- Ba2 Mg14 Zn3 (R-3m): r²SCAN magnetic moment 0.0 μ_B/atom
- Ga1 Zr1 (I4_1/amd): PBE shear elastic modulus 74 GPa, Young's modulus E 183 GPa
- Cl6 Cr1 Mn1 Na1 (P-31c): PBE largest atomic magnetic moment 4.35 Bohr magnetons, μ0M 0.47 T, energy gain of the FM state over the most stable alternative spin configuration 5 meV per magnetic atom
- Ga1 Ge1 Mn1 (P4/nmm), double counting: fixed, kelvin: 600: PBEsol+DMFT at 600 K with a fixed double counting, paramagnetic paramagnetic DMFT band gap 0.0 eV, largest long-lived local moment along one axis in paramagnetic DMFT 2.6 Bohr magnetons, largest single-axis instantaneous local moment from dynamical mean-field theory 2.99 Bohr magnetons
- As2 O1 Sr4 (I4/mmm): r²SCAN magnetic moment 0.0 μ_B/atom
- La2MnVO6 (C2/m): r²SCAN+rVV10 largest atomic magnetic moment 3.91 Bohr magnetons, μ0M 0.00 T, energy gain of the FM state over the most stable alternative spin configuration -1 meV per magnetic atom
- Hg1 In2 Te2 (C2/m): r²SCAN+rVV10 formation energy from the elements -0.3 eV/atom
- Co2 Ni1 Pd1 (P4/nmm), double counting: fixed, kelvin: 600: PBEsol+DMFT at 600 K with a fixed double counting, paramagnetic paramagnetic DMFT band gap 0.0 eV, ratio of the DMFT effective mass to the band mass 3.1, linear specific-heat coefficient γ (DMFT, per f.u.) 110.8 mJ/(mol K²), largest long-lived local moment along one axis in paramagnetic DMFT 1.4 Bohr magnetons, largest single-axis instantaneous local moment from dynamical mean-field theory 1.81 Bohr magnetons
- Co7 Pt1 (P-3m1): r²SCAN formation energy from the elements 0.0 eV/atom
- Na5Li4Bi5S12 (P3m1): r²SCAN+rVV10 formation energy from the elements -1.0 eV/atom
- In3 Nb1 Te4 (I-43m): r²SCAN volume 35 Å^3/atom
- Cs2 Fe1 O4 Sc1 (F-43m): r²SCAN+U mass density 4.21 g cm⁻³